crystal & symmetry & case & method & remark & ω$_{max}$(Γ) [cm-1] \\
\hline
Al$_6$CuTi & #65 & - & DFT-PBEsol & without LO-TO splitting & 344 \\
ordered InP$_{0.5}$As$_{0.5}$ & #156 & - & SevenNet-0 (machine-learned potential) & without LO-TO splitting & 308 \\
In2GaAl2N5 & R3m & +1% uniaxial strain along [1-100] & DFT-PBEsol & without LO-TO splitting & 808 \\
YGe$_2$TaO$_8$ & #82 & - & DFT-r2SCAN & without LO-TO splitting & 802 \\
hcp ruthenium & - & +1.5% axial strain in the [0001] direction & DFT (LDA) & without LO-TO splitting & 249 \\
Cu$_2$BaO$_2$ & #141 & - & DFT-r2SCAN & without LO-TO splitting & 612 \\
Ta$_2$CSi & #26 & - & DFT-PBEsol & without LO-TO splitting & 592 \\
Ga$_2$Zn$_2$O$_5$ & #160 & (10$\bar{1}$0) in-plane biaxial strain of +3% & DFT-PBEsol & without LO-TO splitting & 681 \\